First-principles data

amorphous GaZnO_x (Ga/Zn = 1/2), O atom (bonded to 2 Ga and 1 Zn at 1.83 to 2.04 Å), defect-free, melt-quenched sample 4; r2SCAN with semicore states (remark: such values missed their lab check; a learned potential made the glass; the sign means little, as η is near 1); nuclear quadrupole coupling constant C_Q of ¹⁷O -4.49 MHz
amorphous 3:2:1 indium-gallium-zinc oxide, O atom (neighbours In at 2.02 Å (which has 4 O), In at 2.09 Å (5 O), In at 2.16 Å (5 O); 2.61 Å from the defect) at an O vacancy (charge 0; the missing O was bonded to 1 In, 1 Ga and 1 Zn; nearest metals Zn at 1.6 Å, Ga at 1.6 Å, In at 2.2 Å, Ga at 3.2 Å and Ga at 3.7 Å); LAK on r2SCAN geometries (remark: such values missed their lab check; a learned potential made the glass); nuclear quadrupole coupling constant C_Q of ¹⁷O 4.59 MHz; electric field gradient asymmetry parameter 0.44
amorphous In-Ga oxide (In:Ga = 1:2), O atom (bonded to 1 In and 2 Ga; 2.57 Å from the defect) at interstitial H (charge -1; as a hydroxyl; nearest metals Ga at 2.5 Å, In at 2.7 Å, Ga at 3.1 Å, In at 3.2 Å and Ga at 3.2 Å); LAK on r2SCAN geometries (remark: such values missed their lab check; a learned potential made the glass; the structure isn't a minimum in HSE06; metals trap two of the electrons, and in HSE06 such forms are almost never as stable as charge +1; includes a lasting rearrangement of the glass); nuclear quadrupole coupling constant C_Q of ¹⁷O 4.75 MHz
amorphous InGaO_x (In/Ga = 2/1), O atom (bonded to 2 In and 1 Ga; 2.70 Å from the defect) at interstitial H (charge -1; as H on metal; nearest metals Ga at 1.6 Å, In at 2.3 Å, In at 2.9 Å, In at 3.5 Å and In at 3.6 Å); LAK on r2SCAN geometries (remark: such values missed their lab check; a learned potential made the glass; usually not the lowest form at this charge; includes a lasting rearrangement of the glass); nuclear quadrupole coupling constant C_Q of ¹⁷O 5.30 MHz
amorphous 1:1:2 indium-gallium-zinc oxide, O atom (bonded to 1 Ga and 3 Zn at 1.91 to 2.07 Å), defect-free, melt-quenched sample 8; LAK on r2SCAN geometries (remark: such values missed their lab check; a learned potential made the glass; the sign means little, as η is near 1); nuclear quadrupole coupling constant C_Q of ¹⁷O -3.08 MHz
amorphous Ga2O3, O atom (bonded to 3 Ga; 3.25 Å from the defect) at interstitial H (charge -1; as a hydroxyl; nearest metals Ga at 2.5 Å, Ga at 2.5 Å, Ga at 2.8 Å, Ga at 2.9 Å and Ga at 3.1 Å); r2SCAN meta-GGA (remark: such values missed their lab check; a learned potential made the glass; metals trap two of the electrons); nuclear quadrupole coupling constant C_Q of ¹⁷O 5.99 MHz; electric field gradient asymmetry parameter 0.33
amorphous GaZnO_x (Ga/Zn = 5/1), O atom (bonded to 2 Ga and 1 Zn at 1.82 to 1.93 Å), defect-free, melt-quenched sample 3; r2SCAN with semicore states (remark: such values missed their lab check; a learned potential made the glass); nuclear quadrupole coupling constant C_Q of ¹⁷O 5.47 MHz
amorphous form of In₂O₃, O atom (bonded to 4 In at 2.11 to 2.27 Å), defect-free, melt-quenched sample 7; LAK on r2SCAN geometries (remark: such values missed their lab check; a learned potential made the glass; the sign means little, as η is near 1); nuclear quadrupole coupling constant C_Q of ¹⁷O 2.30 MHz
amorphous InZnO_x (In/Zn = 2/1), O atom (bonded to 3 In and 1 Zn; to 3 In without the defect; 2.70 Å from the defect) at interstitial H (charge -1; as H on metal; nearest metals In at 2.0 Å, In at 2.1 Å, In at 2.8 Å, In at 3.0 Å and Zn at 3.0 Å); HSE06 on r2SCAN geometries (remark: such values missed their lab check; a learned potential made the glass; usually not the lowest form at this charge; includes a lasting rearrangement of the glass); nuclear quadrupole coupling constant C_Q of ¹⁷O 2.07 MHz
amorphous InGaZnO4 of low density (5.53 g/cm³), O atom (bonded to 1 In, 1 Ga and 2 Zn; 3.37 Å from the defect) at two interstitial H from a split H2 (charge 0; as one H on metal and a hydroxyl; the metals nearest to either H are Zn at 1.6 Å, Ga at 2.4 Å, Zn at 2.5 Å, Ga at 2.6 Å and Zn at 2.7 Å); r2SCAN meta-GGA (remark: such values missed their lab check; a learned potential made the glass); nuclear quadrupole coupling constant C_Q of ¹⁷O 3.99 MHz; electric field gradient asymmetry parameter 0.71
amorphous GaZnO_x (Ga/Zn = 1/1), O atom (bonded to 2 Ga and 1 Zn; 2.86 Å from the defect) at interstitial H (charge -1; as H on metal; nearest metals Zn at 1.6 Å, Zn at 1.7 Å, Ga at 3.2 Å, Ga at 3.2 Å and Ga at 3.5 Å); HSE06 on r2SCAN geometries (remark: such values missed their lab check; a learned potential made the glass; usually not the lowest form at this charge; includes a lasting rearrangement of the glass); nuclear quadrupole coupling constant C_Q of ¹⁷O 5.98 MHz
amorphous In-Ga-Zn oxide (In:Ga:Zn = 10:1:1), O atom (bonded to 4 In; 3.46 Å from the defect) at interstitial H (charge -1; as H on metal; nearest metals Zn at 1.8 Å, In at 1.9 Å, In at 2.9 Å, In at 3.3 Å and In at 3.4 Å); r2SCAN meta-GGA (remark: such values missed their lab check; a learned potential made the glass; the structure isn't a minimum in HSE06; usually not the lowest form at this charge); nuclear quadrupole coupling constant C_Q of ¹⁷O -1.40 MHz; electric field gradient asymmetry parameter 0.82
amorphous 5:1:3 indium-gallium-zinc oxide, O atom (bonded to 2 In and 1 Ga; 3.36 Å from the defect) at an O vacancy (charge 0; the missing O was bonded to 3 In and 1 Zn; nearest metals Zn at 1.7 Å, In at 2.0 Å, In at 2.2 Å, In at 2.8 Å and Zn at 3.0 Å); HSE06 on r2SCAN geometries (remark: such values missed their lab check; a learned potential made the glass; it may ionize in a larger cell); nuclear quadrupole coupling constant C_Q of ¹⁷O 6.23 MHz
amorphous 1:4:1 indium-gallium-zinc oxide, O atom (bonded to 3 Ga at 1.86 to 1.87 Å), defect-free, melt-quenched sample 5; LAK on r2SCAN geometries (remark: such values missed their lab check; a learned potential made the glass); nuclear quadrupole coupling constant C_Q of ¹⁷O 5.57 MHz
amorphous In-Zn oxide (In:Zn = 1:5), O atom (bonded to 4 Zn; 3.34 Å from the defect) at an O vacancy (charge 0; the missing O was bonded to 1 In and 3 Zn; nearest metals Zn at 1.7 Å, In at 1.8 Å, Zn at 2.1 Å, Zn at 2.2 Å and Zn at 3.2 Å); HSE06 on r2SCAN geometries (remark: such values missed their lab check; a learned potential made the glass; includes a lasting rearrangement of the glass; the sign means little, as η is near 1); nuclear quadrupole coupling constant C_Q of ¹⁷O 3.29 MHz
amorphous 2:1:2 indium-gallium-zinc oxide, O atom (bonded to 2 In and 1 Ga; 3.09 Å from the defect) at interstitial H (charge -1; as a hydroxyl; nearest metals Zn at 2.4 Å, In at 2.5 Å, Zn at 2.7 Å, In at 2.9 Å and In at 3.0 Å); HSE06 on r2SCAN geometries (remark: such values missed their lab check; a learned potential made the glass; it may ionize in a larger cell; metals trap two of the electrons, and in HSE06 such forms are almost never as stable as charge +1); nuclear quadrupole coupling constant C_Q of ¹⁷O 6.52 MHz
amorphous InZnO_x (In/Zn = 1/3), O atom (bonded to 1 In and 3 Zn; 3.25 Å from the defect) at an O vacancy holding one H (charge +1; as H on metal; the missing O was bonded to 4 Zn; nearest metals Zn at 1.9 Å, Zn at 2.0 Å, Zn at 2.0 Å, Zn at 3.0 Å and Zn at 3.5 Å); HSE06 on r2SCAN geometries (remark: such values missed their lab check; a learned potential made the glass; the sign means little, as η is near 1); nuclear quadrupole coupling constant C_Q of ¹⁷O 1.52 MHz
amorphous InZnO_x (In/Zn = 1/2), O atom (bonded to 3 In and 1 Zn; 3.41 Å from the defect) at an O vacancy (charge 0; the missing O was bonded to 4 Zn; nearest metals Zn at 1.6 Å, Zn at 1.7 Å, Zn at 1.8 Å, Zn at 2.4 Å and Zn at 3.4 Å); r2SCAN meta-GGA (remark: such values missed their lab check; a learned potential made the glass); nuclear quadrupole coupling constant C_Q of ¹⁷O -1.75 MHz; electric field gradient asymmetry parameter 0.78
amorphous In-Ga-Zn oxide (In:Ga:Zn = 3:1:1), O atom (bonded to 2 In and 3 Zn at 2.06 to 2.49 Å), defect-free, quenched sample 8; r2SCAN with semicore states (remark: such values missed their lab check; a learned potential made the glass); nuclear quadrupole coupling constant C_Q of ¹⁷O -2.15 MHz
amorphous InGaO_x (In/Ga = 1/5), O atom (bonded to 3 Ga at 1.86 to 2.13 Å), defect-free, melt-quenched sample 3; r2SCAN with semicore states (remark: such values missed their lab check; a learned potential made the glass); nuclear quadrupole coupling constant C_Q of ¹⁷O 5.74 MHz
amorphous InZnO_x (In/Zn = 5/1), O atom (bonded to 2 In and 2 Zn; 3.63 Å from the defect) at interstitial H (charge +1; as a hydroxyl; nearest metals In at 2.6 Å, In at 2.7 Å, In at 2.8 Å, In at 2.9 Å and In at 3.1 Å); LAK on r2SCAN geometries (remark: such values missed their lab check; a learned potential made the glass); nuclear quadrupole coupling constant C_Q of ¹⁷O 1.95 MHz
amorphous Ga-Zn oxide (Ga:Zn = 1:5), O atom (bonded to 3 Ga at 1.87 to 1.92 Å), defect-free, quenched sample 7; r2SCAN with semicore states (remark: such values missed their lab check; a learned potential made the glass); nuclear quadrupole coupling constant C_Q of ¹⁷O 4.43 MHz
amorphous In-Ga-Zn oxide (In:Ga:Zn = 1:3:6), O atom (bonded to 2 Ga and 1 Zn; 3.05 Å from the defect) at an O vacancy holding one H (charge -1; as H on metal; the missing O was bonded to 1 In, 1 Ga and 2 Zn; nearest metals Zn at 1.9 Å, Zn at 2.0 Å, Ga at 2.0 Å, In at 2.2 Å and Zn at 2.8 Å); HSE06 on r2SCAN geometries (remark: such values missed their lab check; a learned potential made the glass; it may ionize in a larger cell; metals trap two of the electrons, and in HSE06 such forms are almost never as stable as charge +1); nuclear quadrupole coupling constant C_Q of ¹⁷O 5.53 MHz
amorphous In-Ga-Zn oxide (In:Ga:Zn = 1:2:1), O atom (bonded to 2 Ga and 2 Zn at 1.88 to 2.23 Å), defect-free, quenched sample 6; r2SCAN with semicore states (remark: such values missed their lab check; a learned potential made the glass); nuclear quadrupole coupling constant C_Q of ¹⁷O 3.91 MHz